Simulation summary

melt-quenched amorphous InGaZnO₄ (quench rate 3 K/ps), O atom (bonded to 1 In and 2 Ga; 3.10 Å from the defect) at an O vacancy holding one H (charge +1; as H on metal; the missing O was bonded to 2 In and 1 Zn; nearest metals Zn at 1.8 Å, In at 2.1 Å, In at 2.1 Å, Ga at 3.3 Å and Zn at 3.5 Å)
functional: HSE06 on r²SCAN geometries
remark: such values missed their lab check; a learned potential made the glass
nuclear quadrupole coupling constant C_Q of ¹⁷O: 5.71 MHz